Ag1 Bi1 In2 Ni1 Sb1 (space group C2, monoclinic) by DFT (PBEsol) -> average DOS within approximately ±0.2 eV of the Fermi level 0.476 states/eV per atom, polycrystalline shear modulus in the Voigt-Reuss-Hill approximation 16.34 GPa, VRH Young's modulus 45.85 GPa, Poisson's ratio (Hill) 0.403, polycrystalline P-wave velocity 3.261 km s⁻¹, v_t (polycrystal) 1.316 km s⁻¹
Pb1 Se6 Ti1 Zr1 (space group R3, rhombohedral) by r2SCAN+SOC -> average DOS within approximately ±0.2 eV of the Fermi level 0.602 states/eV per atom
NbCu (space group Cmcm), on the lattice of NbIr by r2SCAN meta-GGA -> average DOS within approximately ±0.2 eV of the Fermi level 0.946 states/eV per atom, average Fermi velocity 2.749 10⁵ m/s, direction-averaged Drude plasma frequency 3.695 eV, directionally averaged resistivity–mean free path product 12.51 10⁻¹⁶ Ω m²
L12 Ni3Sn (space group Pm-3m) by rev-vdW-DF2 -> average DOS within approximately ±0.2 eV of the Fermi level 0.720 states/eV per atom, average Fermi velocity 1.468 10⁵ m/s
Cd3 Sb2 (space group P-3m1, trigonal) by SCAN -> average DOS within approximately ±0.2 eV of the Fermi level 0.307 states/eV per atom
Ge1 La1 P1 Ru2 (space group I4mm, tetragonal), under biaxial strain of +2% in the (001) plane, other dimensions fixed by r2SCAN meta-GGA -> average DOS within approximately ±0.2 eV of the Fermi level 0.411 states/eV per atom, strain energy per atom 16.48 meV per atom, mean in-plane stress σ_∥ (positive = tensile) 7.068 GPa
ordered Mn2In0.5Al0.5 (space group Cmmm, orthorhombic) by optB88-vdW -> average DOS within approximately ±0.2 eV of the Fermi level 1.002 states/eV per atom
Co1 Ni5 (space group P4/mmm, tetragonal) by mBEEF -> average DOS within approximately ±0.2 eV of the Fermi level 0.998 states/eV per atom, degree of spin polarisation around E_F -74.27 %, largest on-site spin moment 1.928 Bohr magnetons
Ge2 Mg1 (space group R-3m, rhombohedral) by TM -> average DOS within approximately ±0.2 eV of the Fermi level 0.258 states/eV per atom, average Fermi velocity 7.781 10⁵ m/s
Pd1 Y1 (space group Cmcm, orthorhombic), +2.4% [010] uniaxial strain, lateral dimensions fixed by HSE06 hybrid DFT -> average DOS within approximately ±0.2 eV of the Fermi level 0.568 states/eV per atom, average Fermi velocity 5.464 10⁵ m/s, strain energy per atom 5.049 meV per atom, applied uniaxial stress (σ > 0 for tension) 2.870 GPa
Al4 Ge1 Ir5 (space group P4/mmm, tetragonal) by v2-sregTM (remark: doubtful) -> average DOS within approximately ±0.2 eV of the Fermi level 0.324 states/eV per atom
Pd1 Pt1 Ti6 (space group Pm-3, cubic) by DFT-LDA -> average DOS within approximately ±0.2 eV of the Fermi level 1.244 states/eV per atom
Ag1 Au3 (space group Pmm2, orthorhombic), under an applied pressure of 4.5 GPa by r2SCAN+SOC -> average DOS within approximately ±0.2 eV of the Fermi level 0.318 states/eV per atom, average Fermi velocity 10.31 10⁵ m/s
La3AuCu2 (space group P4/mmm) by r2SCAN+D3(BJ)-ATM (remark: doubtful) -> average DOS within approximately ±0.2 eV of the Fermi level 0.786 states/eV per atom
C3 Pb1 Si3 Sn1 (space group Pm, monoclinic) by DFT-LDA -> average DOS within approximately ±0.2 eV of the Fermi level 0.258 states/eV per atom
Ti1 W1 (space group Fd-3m, cubic), fixed VW cell by OFR2 -> average DOS within approximately ±0.2 eV of the Fermi level 1.378 states/eV per atom, average Fermi velocity 4.471 10⁵ m/s
Al1 As1 Ga2 Sb2 (space group I-4m2, tetragonal), uniaxial strain ε = -1% along [110] by HSE06 hybrid DFT -> average DOS within approximately ±0.2 eV of the Fermi level 0.340 states/eV per atom
ordered PtCd0.5Zn0.5 (space group P4/mmm, tetragonal) by r2SCAN meta-GGA -> average DOS within approximately ±0.2 eV of the Fermi level 0.213 states/eV per atom, average Fermi velocity 11.67 10⁵ m/s, direction-averaged Drude plasma frequency 7.231 eV, unscreened plasma energy in the basal plane 6.775 eV, ħω_p,c 8.066 eV, directionally averaged resistivity–mean free path product 11.35 10⁻¹⁶ Ω m²
Cu2 V3 (space group I4/mmm, tetragonal), under an applied pressure of 3 GPa by r2SCAN meta-GGA -> average DOS within approximately ±0.2 eV of the Fermi level 0.690 states/eV per atom
Si1 V1 Zr1 (space group P4/nmm, tetragonal), fixed NbVSi cell by WC -> average DOS within approximately ±0.2 eV of the Fermi level 0.445 states/eV per atom
Au2AgCu (space group Cmmm) by HSE06 hybrid DFT -> average DOS within approximately ±0.2 eV of the Fermi level 0.244 states/eV per atom, average Fermi velocity 12.91 10⁵ m/s
Ag2 Sc3 Zn1 (space group P4/mmm, tetragonal) by DFT-LDA -> average DOS within approximately ±0.2 eV of the Fermi level 0.905 states/eV per atom
Hf1 Pd1 Ti1 W1 (space group P4mm, tetragonal) by SOGGA11 -> average DOS within approximately ±0.2 eV of the Fermi level 0.710 states/eV per atom, average Fermi velocity 3.955 10⁵ m/s
PdNi2Ga (space group P4/mmm), +0.8% biaxial strain in the (110) plane by revTPSS -> average DOS within approximately ±0.2 eV of the Fermi level 0.758 states/eV per atom, average Fermi velocity 2.778 10⁵ m/s, degree of spin polarisation around E_F -58.98 %, largest on-site spin moment 0.398 Bohr magnetons